Computed values

Cu_2 on Si(111):CH$_3$, one CH$_3$ per outermost Si atom, lowest-energy structure lying parallel to the surface; r2SCAN+rVV10 (remark: an atom lies within the surface; the lowest form lies wholly beneath the top layer; the flat form isn't level); shortest Cu-Cu distance in the cluster 2.61 Å; d$_{min}$ to surface Si 2.37 Å; total Bader charge of the cluster 0.01 e; total Hirshfeld spin moment of the cluster 0.0 μB; cluster–substrate binding energy excluding the relaxation of the detached cluster (positive = bound) 2.81 eV